DFT results

vacancy on the Al sublattice at the Al/Lu-terminated (100) facet of L1_2-type Al₃Lu, most stable bulk-truncated termination; RPBE + transition-state theory with r²SCAN vibrations (remark: the same calculation in r2SCAN missed its lab check on pure metals' adatoms); common logarithm of the diffusion coefficient of the individual defect in cm²/s at 300 °C -21.1; log10 of the mass-transfer surface diffusivity δs·Ds in cm^3/s at 100 °C, stoichiometric composition -54.1; log10 of the mass-transfer surface diffusivity δs·Ds in cm^3/s at 300 °C, stoichiometric composition -37.9; log10 of the mass-transfer surface diffusivity δs·Ds in cm^3/s at 400 °C, stoichiometric composition -33.4
aqueous conversion of [Mn(NO3)(OH)(H2O)4] (octahedral, sextet, ligand bound by 1 O) to [Mn(NO3)(OH)(H2O)3] (octahedral, sextet, ligand bound by 2 O), balanced by liquid water; ligand, in any protonation state: nitrate; ωB97M-V/SMD//B3LYP-D4 with 12 explicit outer waters and a learned potential's vibrations (remark: not checked against measurements; unsure by about 10 kJ/mol); standard-state Gibbs free energy change (25 °C) 18.0 kJ/mol
a-Si₃N₄ surface at coverages of 4.3 nm⁻² for F and 4.3 nm⁻² for NH, reaction F* + aniline → NHPh* + HF, 10 Pa gas pressure, 1.16 nm² cell; transition-state theory on r²SCAN+rVV10 (remark: this method missed its lab check on sticking probabilities; its edge-sharing tetrahedra may be unusually reactive; one patch of a glass that a learned potential made; the slab has a lower form; with estimated vibrations); log₁₀ of the net reaction rate per surface site (s⁻¹) at 150 °C, side reactions ignored -10.5; log₁₀ of the net reaction rate per surface site (s⁻¹) at 250 °C, side reactions ignored -8.8; log₁₀ of the net reaction rate per surface site (s⁻¹) at 350 °C, side reactions ignored -7.6; log₁₀ of the net reaction rate per surface site (s⁻¹) at 450 °C, side reactions ignored -6.7
diamond cubic Si (space group Fd-3m), vacancy of Si next to interstitial O, charge +1, spin 1/2, about C2v symmetry, nucleus: Si with 4 Si at 2.35 to 2.37 Å, 3.63 Å from the atom with the most spin, mean of 4 alike; PBEsol on HSE06 geometries (remark: another electronic state than HSE06's; the isotropic part lacks core polarization); ²⁹Si Fermi contact term -3.97 MHz; b(²⁹Si) (A∥ = a + 2b) -1.25 MHz
HfH + O⁺ + 2e⁻ channel in the electron ionization of gas-phase Hf(O)H; CCSD(T)//ωB97X-D3(BJ) (remark: not checked against measurements); reaction threshold energy from thermochemistry at 0 K 21.23 eV
amorphous WO3 with 4.1 OH per nm² (a model of tungsten's native oxide), HfCl4 adsorbed on a full inhibitor layer of (dimethylamino)trimethylsilane (bound by SiMe3(NMe2) + H* → SiC3H9* + C2H7N; 2.7 per nm²), 1.46 nm² cell; optB88-vdW//r²SCAN+rVV10 (remark: not checked against measurements; one patch of a glass that a learned potential made); molecular adsorption energy (negative if bound) -0.55 eV
a shorted capacitor of tetragonal (P4mm) PbTiO3 (001) between SrO-ended SrRuO3(001) electrodes, 17 cation planes thick, ending in TiO2, cubic perovskite SrRuO3 strained to fit the film, abrupt single-domain model, with Al in place of all the outermost cations at its top interface, polarized toward the top interface, reached by spontaneous reversal from the opposite polarity; r²SCAN+rVV10 (remark: not checked against measurements; sensitive to spin; carriers spilled into the film in r2SCAN+rVV10, so barriers and fields reflect a pinned band edge, not the interface); D-field in the middle of the film 76.1 μC/cm2
gas-phase dissociative electron attachment e⁻ + Htfac → CH3C(O)CHCCF3⁻ + OH, parent molecule: trifluoroacetylacetone (enol); B2GP-PLYP-D3(BJ)//ωB97X-D3(BJ) (remark: not checked against measurements); reaction threshold energy from thermochemistry at 0 K 2.50 eV
clean Cu(111) vs. methylated amorphous SiO₂ as a proxy for SiOCH, with Si-CH₃ and OH densities of 2.8 and 1.4 nm⁻², initial uptake of HfCl4 after the inhibitor acetylacetone (enol) (100 Pa; a layer with a one-molecule gap in each cell wherever it stays), p_precursor = 10 Pa; transition-state theory on optB88-vdW//r²SCAN+rVV10 (no better than guessing on published processes) (remark: r2SCAN+rVV10 missed its lab check on sticking probabilities; first steps on ideal surfaces, not a film's selectivity; one patch of a glass that a learned potential made; the limits are for a further step that takes 1 s or no time; the slab may have a lower form; this approach missed its lab check on selectivity; uptake on Cu(111) may be too high); log10 uptake-rate ratio, Cu(111) over SiOCH, at 150 °C (lower bound) -8.0; log10 uptake-rate ratio, Cu(111) over SiOCH, at 250 °C (lower bound) -9.0; log10 uptake-rate ratio, Cu(111) over SiOCH, at 350 °C (lower bound) -9.5; upper limit of the log10 uptake-rate ratio Cu(111)/SiOCH at 150 °C 0.1; upper limit of the log10 uptake-rate ratio Cu(111)/SiOCH at 250 °C 0.5; upper limit of the log10 uptake-rate ratio Cu(111)/SiOCH at 350 °C 1.0
system of one HF molecule and an unsupported graphene layer with a benzene-like C6 unit cut out and each of the 6 rim atoms functionalized with one H; r²SCAN+rVV10 (remark: r2SCAN+rVV10 missed its lab check on the few such cases measured); ETS − E_sheet − E_gas for permeation 0.65 eV; ΔE_ads in the physisorption well (negative when bound) -0.261 eV; permeation barrier from the physisorbed state 0.91 eV
nitrogen incorporated in place of oxygen in an amorphous oxide of In, Ga and Zn in the atomic ratio 1:1:2, charge 0, with N bonded to Ga at 1.92 Å, Zn at 1.95 Å, Zn at 2.05 Å, In at 2.18 Å; r²SCAN (remark: a learned potential made the glass); Bader partial charge on that nitrogen -1.26 e
gaseous IrMeF⁺, singlet, rearranged, cation of: fluoro(methyl)iridium; ωB97X-D3(BJ); R_Ir–C 1.709 Å; R_Ir–F 1.807 Å
HfOCl⁺ → O⁺ + HfCl in the gas phase; ωB97M-V//ωB97X-D3(BJ) (remark: not checked against measurements); 0 K dissociation energy 13.45 eV
non-crystalline In–Ga–Zn oxide with [In]:[Ga]:[Zn] = 5:1:6, O atom (bonded to 1 In and 3 Zn; 3.57 Å from the defect) at an O vacancy (charge 0; the missing O was bonded to 2 In and 2 Zn; nearest metals In at 1.4 Å, Zn at 2.2 Å, Zn at 2.6 Å, Zn at 2.6 Å and In at 2.7 Å); r²SCAN (remark: not checked against measurements; a learned potential made the glass; with the core hole its sign may differ); O 1s binding energy shift in the initial-state approximation, relative to the O mean in the pristine film 0.38 eV; initial-state oxygen 1s core-electron binding energy minus that of the same atom without the defect 0.09 eV
α-Al₂O₃ (space group R-3c, no. 167), Ge_Al, charge -2, spin 1/2, about C3 symmetry, nucleus: O with 4 Al at 1.87 to 1.99 Å, 2.86 Å from the atom with the most spin, mean of 3 alike; PBEsol on HSE06 geometries (remark: this charge is never the stable one); isotropic hyperfine interaction with the oxygen-17 nucleus -63.5 MHz; b(¹⁷O) in A∥ = a + 2b -5.25 MHz; quadrupolar coupling constant χ of oxygen-17 2.24 MHz; integrated spin magnetization in the atom's Voronoi volume 0.054 electrons
amorphous In-Zn-O with In:Zn = 1:2, O atom (bonded to 2 In and 2 Zn; 3.92 Å from the defect) at an O vacancy holding one H (charge +1; as H on metal; the missing O was bonded to 2 In and 2 Zn; nearest metals Zn at 2.0 Å, Zn at 2.1 Å, In at 2.1 Å, In at 2.4 Å and Zn at 3.4 Å); r²SCAN (remark: not checked against measurements; a learned potential made the glass; without the cell's charged background, about 0.2 eV higher per unit of positive charge; with the core hole its sign may differ); O 1s binding energy shift in the initial-state approximation, relative to the O mean in the pristine film 0.30 eV; initial-state oxygen 1s core-electron binding energy minus that of the same atom without the defect 0.06 eV